strontium tetraborate in Pmn21, orthorhombic | hybrid DFT (HSE06) | magnetic moment 0.0 μB per atom
Sr7Pt3 in P63mc, hexagonal | DFT (PBEsol) | magnetic moment 0.0 μB per atom
Sr2ZnZrO5 in Ima2, orthorhombic | DFT (r2SCAN) | magnetic moment 0.0 μB per atom
Li2FeSiO4 in I-4 | r²SCAN+U | magnetic moment 0.0 μB per atom
Ta4NiSi in P4/mcc, tetragonal | r²SCAN+rVV10 | magnetic moment 0.0 μB per atom
ScFe4Si8 in I4/mmm, tetragonal | DFT (r2SCAN) (remark: the magnetic order is undecided) | magnetic moment 0.0 μB per atom
Li2FeSbO6 in R3, rhombohedral | DFT (PBE) | magnetic moment 0.0 μB per atom
manganese bicarbonate in C2/c, monoclinic | r²SCAN+U+rVV10 | magnetic moment 0.0 μB per atom
SmRu2Ge2 in I4/mmm, tetragonal | DFT (PBE) (remark: 4f moments left out) | magnetic moment 0.0 μB per atom
Ni4BeAl2Si3 in P3m1, trigonal | DFT (PBEsol) | magnetic moment 0.0 μB per atom
LiLu2RuO6 in P21/c, monoclinic | DFT (r2SCAN) | magnetic moment 0.0 μB per atom
Ba2Ga6Se11 in P1, triclinic | r²SCAN+rVV10 | magnetic moment 0.0 μB per atom
CsBaFe4As4 in P4/mmm, tetragonal | DFT (r2SCAN) | magnetic moment 0.0 μB per atom
PtSBr in C2/m, monoclinic | r²SCAN+rVV10 | magnetic moment 0.0 μB per atom
titanium(IV) sulfide in Pnma, orthorhombic | DFT (PBE) | magnetic moment 0.0 μB per atom
K3SbS4 in Cmc21 | DFT (r2SCAN) | magnetic moment 0.0 μB per atom